crystal & system & method & remark & result \\
\hline
wurtzite AlN with In on 8.33% of the cation sites & (0001) film at 0% biaxial strain, one quasi-random Al44In4N48 cell & r2SCAN+rVV10 & - & cell volume per cation 21.48 Å3; c/a 1.605; ū (cell-averaged internal parameter) 0.3812; average in-plane stress (positive = tensile, negative = compressive) 0.0 GPa \\
polar orthorhombic Hf0.5Zr0.5O2 (space group 29) with cation-site Mg at 3.12% and compensating O vacancies on 1.56% of the O sublattice & (111) film with ε_xx = ε_yy = -2% in the film plane, one Zr16Hf15MgO63 SQS supercell, all polar units switched together via the tetragonal phase & r2SCAN+rVV10 & the tetragonal structure is distorted & volume per cation site (TS) 33.16 Å3; calculated electronic band gap (at the transition state) 4.43 eV \\
orthorhombic (oIII, Pca2_1) ZrO2 with 3.12% of its oxygen sites left vacant without charge compensation & -2% biaxially strained (001) film, modeled with a cell of Zr32O62 & r2SCAN+rVV10 & - & cell volume per cation 32.89 Å3; avg. polar displacement of anions vs. ideal fluorite lattice sites 0.320 Å; average in-plane stress (positive = tensile, negative = compressive) -9.5 GPa \\
wurtzite AlN with 12.5% Li and 25% Hf on the cation sublattice & relaxed lattice parameters and positions (zero stress), one Al30Hf12Li6N48 SQS, no configurational averaging & r2SCAN+rVV10 & - & cell volume per cation 22.90 Å3; c/a 1.484; ū (cell-averaged internal parameter) 0.4051 \\
P42/nmc ZrO2 containing 6.25 cation% Y, 6.25 cation% Ga and compensating vacancies on 3.12% of O sites & relaxed lattice parameters and positions (zero stress), one Zr28Y2Ga2O62 SQS, no configurational averaging & r2SCAN+rVV10 & - & cell volume per cation 33.44 Å3 \\
beryllium-doped zinc blende ZnO, 33.3 at.% on the cation sublattice & relaxed lattice parameters and positions (zero stress), one Zn32Be16O48 SQS, no configurational averaging & r2SCAN+rVV10 & - & cell volume per cation 19.63 Å3 \\
layered hexagonal (held flat) Al0.67Sc0.33N with B on 16.7% of the cation sites & clamped to the wurtzite phase's (0001) plane at -3% biaxial strain, one quasi-random Al24Sc16B8N48 cell & r2SCAN+rVV10 & - & cell volume per cation 21.20 Å3; c/a 1.609; average in-plane stress (positive = tensile, negative = compressive) -15.0 GPa \\
wurtzite GaN with 12.5% Zn and 4.17% Mo on the cation sublattice & relaxed lattice parameters and positions (zero stress), one Ga40Zn6Mo2N48 SQS, no configurational averaging & r2SCAN+rVV10 & - & cell volume per cation 23.03 Å3; c/a 1.622; ū (cell-averaged internal parameter) 0.3780 \\
Y-doped antipolar orthorhombic Pbca Hf0.5Zr0.5O2 with 18.8% Y on the cation sites and 4.69% charge-compensating O vacancies on the O sites & relaxed lattice parameters and positions (zero stress), one Hf13Zr13Y6O61 SQS, no configurational averaging & r2SCAN+rVV10 & the antipolar phase is strongly distorted; a more distorted form of the stress-free antipolar phase is lower & cell volume per cation 34.22 Å3 \\
antipolar orthorhombic (Pbca) ZrO2 with Sn on 3.12% of the cation sites & stress-free, one quasi-random Zr31SnO64 cell & r2SCAN+rVV10 & - & cell volume per cation 33.61 Å3 \\
antipolar orthorhombic (Pbca) Hf0.5Zr0.5O2 with Si on 6.25% of the cation sites & clamped to the polar phase's (001) plane at +3% biaxial strain, in its own lowest orientation, one quasi-random Hf15Zr15Si2O64 cell & r2SCAN+rVV10 & - & cell volume per cation 34.38 Å3; average in-plane stress (positive = tensile, negative = compressive) 10.8 GPa \\
polar orthorhombic ZrO2 with Ge substituting for 6.25% of the cations & (001)-oriented film at 0% epitaxial strain, biaxial, one Zr30Ge2O64 special quasirandom structure, uniform switching in which polar layers become spacers and vice versa & r2SCAN+rVV10 & - & volume per cation site (TS) 33.86 Å3; calculated electronic band gap (at the transition state) 4.55 eV \\